ordered Al0.5Ga0.5H3 (Imma)
functional: revPBE+D3(BJ)
shear modulus (Hill average): 30.82 GPa
Young's modulus (Hill average): 70.09 GPa
highest zone-centre vibration of the computed cell: 1910 cm⁻¹
energy of mixing from AlH3 and GaH3 in the Fd-3m structure: 11.89 meV/atom

ordered Sc0.5In0.125Ga0.375N (P2/m)
functional: PET-OMAD-S (machine-learned potential)
shear modulus (Hill average): 127.7 GPa
Young's modulus (Hill average): 302.6 GPa
highest zone-centre vibration of the computed cell: 660.7 cm⁻¹

ordered Ge0.5Si2.5PN3 (Pm)
functional: PET-OMat-S (machine-learned potential)
shear modulus (Hill average): 69.66 GPa
Young's modulus (Hill average): 180.3 GPa
highest zone-centre vibration of the computed cell: 930.0 cm⁻¹
Poisson's ratio (Hill average): 0.294
longitudinal speed of sound in a polycrystal: 8.704 km/s
transverse speed of sound in a polycrystal: 4.699 km/s

TaNbTe8 (P422)
functional: PBEsol
shear modulus (Hill average): 21.77 GPa
Young's modulus (Hill average): 55.34 GPa
highest zone-centre vibration of the computed cell: 222.5 cm⁻¹
Poisson's ratio (Hill average): 0.271
longitudinal speed of sound in a polycrystal: 3.026 km/s
transverse speed of sound in a polycrystal: 1.696 km/s

TiPN3 (Amm2)
functional: PET-OMat-S (machine-learned potential)
shear modulus (Hill average): 73.59 GPa
Young's modulus (Hill average): 193.8 GPa
Poisson's ratio (Hill average): 0.317
longitudinal speed of sound in a polycrystal: 9.433 km/s
transverse speed of sound in a polycrystal: 4.882 km/s
elastic Debye temperature: 692.0 K

ScTaN2O (Cmmm)
functional: MACE-MPA-0+D3(BJ) (machine-learned potential)
shear modulus (Hill average): 28.79 GPa
Young's modulus (Hill average): 80.74 GPa
highest zone-centre vibration of the computed cell: 800.7 cm⁻¹
Poisson's ratio (Hill average): 0.402
longitudinal speed of sound in a polycrystal: 5.618 km/s
transverse speed of sound in a polycrystal: 2.273 km/s

Zn2Zr4NiPdIn2 (Amm2)
functional: SevenNet-l3i5 (machine-learned potential)
remark: doubtful: it relaxed to a cell whose proportions differ from the given one's by over 8%
shear modulus (Hill average): 22.11 GPa
Young's modulus (Hill average): 61.66 GPa
highest zone-centre vibration of the computed cell: 220.2 cm⁻¹
Poisson's ratio (Hill average): 0.394
longitudinal speed of sound in a polycrystal: 4.050 km/s
transverse speed of sound in a polycrystal: 1.692 km/s

ZnSnPAs (Cc)
functional: PET-OMAD-S (machine-learned potential)
shear modulus (Hill average): 32.06 GPa
Young's modulus (Hill average): 82.39 GPa
Poisson's ratio (Hill average): 0.285
longitudinal speed of sound in a polycrystal: 4.571 km/s
transverse speed of sound in a polycrystal: 2.507 km/s
elastic Debye temperature: 290.1 K